* 3C-SiC in F-43m, Ge at the C position, charge state +2, 2 unpaired electrons, free-carrier scattering neglected, defect concentration 1 × 10²⁰ cm⁻³: r²SCAN + T-matrix and Boltzmann transport (remark: this method missed its lab check on dopants that give free carriers; the defect's scattering is probably a little low; leaves out scattering by the defect's spin or reorientation; rough, as its electronic state depends on the k-points) mean inverse phonon lifetime at 2 THz from defect-induced force-constant changes alone 0.30 ns⁻¹, mean inverse phonon lifetime at 3 THz from defect-induced force-constant changes alone 1.7 ns⁻¹, mean inverse phonon lifetime at 4 THz from defect-induced force-constant changes alone 6.6 ns⁻¹, mean inverse phonon lifetime at 6 THz from defect-induced force-constant changes alone 65 ns⁻¹, mean inverse phonon lifetime at 8 THz from defect-induced force-constant changes alone 240 ns⁻¹, mean inverse phonon lifetime at 12 THz from defect-induced force-constant changes alone 110 ns⁻¹